Calculated properties

Q: What does HSE06 give for potassium disilicate in Pbcn, orthorhombic?
A: The theoretical band gap Eg is 5.97 eV.

Q: What does HSE06 give for Ga3AlSb4 in P-43m?
A: The theoretical direct gap Eg^dir is 1.09 eV.

Task: estimate the PBEsol result for Li3N9Y2Zr5 in R3m, rhombohedral.
Answer: atomic volume 11.8 Å^3/atom

Task: estimate the r2SCAN, from the optical spectrum result for Y4AsS3 in I4/mmm.
Answer: conduction-electron plasma energy 5.71 eV

Task: estimate the AMSET without the carriers' screening of phonons (r2SCAN's bands fitted to HSE06's, with spin-orbit coupling) result for LaNb3S6 in P6322 (temperature: 900, bands: hse06, carriers: holes, doping: 19).
Answer: μh (AMSET, 900 K) 17 cm²/(V s), AMSET-calculated p-type mobility at 900 K along the axis with the second-highest mobility 23 cm²/(V s), relative contribution of polar optical phonons to hole scattering in the pure crystal at 900 K 97 %, inverse hole lifetime due to polar phonons in the impurity-free crystal at 900 K 137.1 per ps, μh (p = 10¹⁹ cm⁻³, 900 K, AMSET) 15 cm²/(V s) and AMSET-predicted p-type electrical conductivity at a carrier density of 10¹⁹ cm⁻³ and T = 900 K 24 S/cm

Task: estimate the r2SCAN result for CoAl2 in Fm-3m.
Answer: net magnetization 0.00 μB per atom

Q: What does PBEsol give for C2TiV in R-3m, rhombohedral?
A: The ω_log is 40.8 meV, the London penetration depth λL in the clean limit is 50 nm, the ξ0 (clean limit) is 169 nm, the superconducting gap variation over the Fermi surface is 66 % and the product λ⟨ω²⟩ of EPC constant and mean square phonon frequency is 1254 meV².

Task: estimate the r2SCANh result for BaO6Sb2Zr in P-3m1, trigonal.
Answer: theoretical band gap Eg 3.55 eV